When Lu2CuO4 in I4/mmm, No. 139 is calculated with SevenNet-l3i5 (machine-learned potential), the elastic constant C44 is 16.80 GPa and the Poisson's ratio (Hill average) is 0.344.
When LiTmSe2 in R-3m, No. 166 is calculated with SevenNet-l3i5 (machine-learned potential), the elastic constant C44 is 12.23 GPa, the Poisson's ratio (Hill average) is 0.288, the longitudinal speed of sound in a polycrystal is 3.284 km/s, the transverse speed of sound in a polycrystal is 1.793 km/s and the elastic Debye temperature is 210.1 K.
We ran MACE-MPA-0+D3(BJ) (machine-learned potential) on CdHg2Zn2Te5 in R3m and found that its elastic constant C44 is 11.93 GPa, its Poisson's ratio (Hill average) is 0.353, its longitudinal speed of sound in a polycrystal is 3.096 km/s, its transverse speed of sound in a polycrystal is 1.475 km/s and its elastic Debye temperature is 154.8 K.
When H4MnP3NS6 in R3, No. 146 is calculated with GGA-PBEsol, the elastic constant C44 is 6.49 GPa, the largest spin moment on one atom is 4.140 μB, the Poisson's ratio (Hill average) is 0.270, the longitudinal speed of sound in a polycrystal is 4.040 km/s, the transverse speed of sound in a polycrystal is 2.267 km/s and the elastic Debye temperature is 296.1 K.